DFT results

Task: estimate the r2SCAN on r2SCAN+rVV10 geometries result for a surface Co atom (bonded to 7 Si, and to Ga of the adsorbate; 0.5 Å below the adsorbate-free surface's top heavy atom) beside intact adsorbed GaCl3 on clean CoSi2(111) with the surface stacking sequence Si/Co/Si (adsorbed at an areal density of 0.91/nm²) (remark: partly dissociated, with a bond stretched by over 18%; at best metastable, as a reacted form is lower).
Answer: atoms-in-molecules (AIM) charge on Co in the ground state -1.12 e and final-state Bader charge of Co, including the core-hole charge -0.83 e

Task: estimate the r2SCAN on r2SCAN+rVV10 geometries result for a surface Co atom (bonded to 9 Co, and to N of the adsorbate; 0.3 Å above the adsorbate-free surface's top heavy atom) beside intact adsorbed NEt3 on clean Co(0001) surface (adsorbed at an areal density of 1.19/nm²).
Answer: atoms-in-molecules (AIM) charge on Co in the ground state 0.16 e, final-state Bader charge of Co, including the core-hole charge 0.05 e, ground-state spin moment localized on Co 1.89 μB and spin moment on the cobalt atom in the core-hole final state 0.58 μB

Q: What does r2SCAN give for Co migration by the vacancy mechanism in ZrSi2 (Cmcm) (on Si's site, paired with a vacancy of Si, axes c < a < b)?
A: The net Bader charge of the Co atom in the transition state is -0.25 e, the Co magnetic moment at the saddle point is 1.72 μB, the saddle-point relaxation volume is -2.3 Å3, the closest Co-Si contact in the saddle-point configuration is 2.32 angstrom and the closest Co-Zr contact in the saddle-point configuration is 2.65 angstrom.

Task: estimate the r2SCAN result for Co interstitial in a-TeO2 (for q = +2, averaged over cells with only the lowest-energy site of each counted) (remark: a learned potential made the glass).
Answer: Bader partial charge of cobalt 1.35 e and M_tot 3 μB

Q: What does r2SCAN give for substitutional cobalt on the tantalum site (Co_Ta) in N6Ta5 (P6_3/mcm) (most favorable crystallographically distinct site)?
A: The partial charge on cobalt from Bader analysis is 0.93 e, the local magnetic moment on Co is 1.88 μB, the relaxation volume is -1.6 Å3, the closest Co-N contact is 2.17 angstrom and the closest Co-Ta contact is 2.78 angstrom.

Q: What does r2SCAN give for Co interstitial in a-MgSiO3 (defect charge 0, ensemble average over cells) (remark: a learned potential made the glass)?
A: The Bader charge of Co at the highest-energy point of the migration path is 0.16 e, the transition-state total magnetic moment for migration is 1 μB, the nearest-neighbour distance of Co at the migration saddle point is 1.92 angstrom and the host strain energy at the saddle point of the hop is 2.12 eV.